DFT results

We ran DFT (PBE) on TaTiO4 (No. 65) and found that its magnetization M is 0.12 μB/atom. When Mn2Fe2Ni7Pt5 (No. 121) is calculated with DFT (PBE), the magnetization M is 1.23 μB/atom. We ran DFT (PBEsol) on a (101) slab of BaMn2P2 (No. 139) (7.2-Å-thick slab) and found that its magnetization M is 0.84 μB/atom. When a (0001)-oriented film of VSi2 (thickness ≈ 8 Å) is calculated with revPBE, the magnetization M is 0.23 μB/atom. We ran DFT (PBE) on a (10-10) slab of PdCo2 (No. 164) (4.6-Å-thick slab) and found that its magnetization M is 1.34 μB/atom. When GdCoNi4 (Cmmm) is calculated with DFT (PBEsol), the magnetization M is 1.60 μB/atom. We ran r2SCAN+rVV10 on a (110) slab of CoRhAl2 (No. 123) (6.2-Å-thick slab) and found that its magnetization M is 0.17 μB/atom. We ran DFT (PBE) on a (11-20) slab of GdInN2 (No. 166) (7.0-Å-thick slab) and found that its magnetization M is 1.75 μB/atom. We ran DFT (PBEsol) on the (100) surface of CeRuPO (P4/nmm) (6.0 Å film) and found that its magnetization M is 0.11 μB/atom. When L21 CrCo2Si is calculated with DFT (PBEsol), the magnetization M is 1.00 μB/atom. When Ni3Fe (No. 139) is calculated with DFT (PBEsol), the magnetization M is 1.13 μB/atom. In the lab, Ni3Fe (Cu3Au type, Pm-3m) shows a saturation moment per atom of 1.2 μB (ordered, approximate). We ran DFT (PBEsol) on MnFeNi4Pt2 (No. 139) and found that its magnetization M is 1.21 μB/atom.